Computed values

| crystal | space group | case | method | remark | result |
|---|---|---|---|---|---|
| a free-standing (100) film of 6 cation layers cut from polar orthorhombic (Pca21) ZrO2 | - | polar axis c, 1×2 cell, bare, doped with 1 Si for Zr per 51 Å² cell, dopants in the second cation layer | r2SCAN+rVV10 | not checked against measurements; includes the doped film's leaving its phase; the k-mesh can miss a band edge | depth of the valence band maximum below the vacuum level of the face near the dopants 7.57 eV; E$_{vac}$ − E$_{VBM}$ at the far surface 7.62 eV; electron affinity E$_{ea}$ of the film face nearer the dopant atoms 3.64 eV; χ (surface far from the dopants) 3.69 eV; calculated band gap (counting any surface states) 3.94 eV |
| CH$_2$ on Si-terminated NiSi$_2$(111) | - | - | rev-vdW-DF2 | - | q$_{Bader}$(ads) -0.89 e; ΔWF on adsorption, 1.15 nm² per adsorbate -0.06 eV; maximum harmonic vibrational wavenumber of the adsorbate 3058 cm^-1 |
| CH2CO adsorbed on Ir(211) | - | - | optB88-vdW//rev-vdW-DF2 | the same calculation in rev-vdW-DF2 missed its lab check | adsorption energy E$_{ads}$ (negative = bound) -2.17 eV; reaction energy to form it from the gases CH$_4$, H$_2$O and H$_2$ 1.61 eV |
| gaseous Si(SiH3)Cl2 | - | name: dichloro(silyl)silicon | ωB97M-V without VV10//ωB97X-D3(BJ) | not checked against measurements | isotropic static electronic polarizability 13.3 Å^3 |
| amorphous InGaZnO4 of low density (5.24 g/cm³) | - | In atom (bonded to 5 O; 3.74 Å from the defect) at interstitial H (charge -1; as H on metal; nearest metals Zn at 1.6 Å, Zn at 2.6 Å, Ga at 2.7 Å, Zn at 3.1 Å and In at 3.1 Å) | HSE06 on r2SCAN geometries | such values missed their lab check, which had only other elements; a learned potential made the glass; usually not the lowest form at this charge | ¹¹⁵In quadrupolar coupling constant C_Q 207 MHz |
| gas-phase dissociative ionization e⁻ + Ru(allyl)(CO)2 → Ru(allyl)(CO) + CO⁺ + 2 e⁻ | - | - | B2GP-PLYP-D3(BJ)//ωB97X-D3(BJ) | not checked against measurements | reaction threshold energy from thermochemistry at 0 K 16.19 eV |
| the gas-phase dissociation FeCp(SiH3)(CO) → FeCp(SiH3) + CO | - | - | B2GP-PLYP-D3(BJ)//ωB97X-D3(BJ) | not checked against measurements; spin-contaminated | bond cleavage energy at 0 K 1.43 eV |
| Al3Sc | Pm-3m | free-standing 0.61 nm thick (100) film, 3 atomic layers, both faces Al-terminated, with 6 H atoms/nm² adsorbed in an ordered layer on the top face | r²SCAN | - | electronic density of states D(E$_F$) per atom of the conducting material 0.472 states/(eV atom) |